Formula; Space group; Theory; Polycrystalline P-wave velocity [km/s]; Shear sound speed (polycrystalline) [km/s]; Elastic Debye temperature θD [K]
ordered In0.75Ga0.25Sb0.25P0.75; R3m, no. 160; PBEsol+D3(BJ)-ATM; 4.582; 2.448; 277.0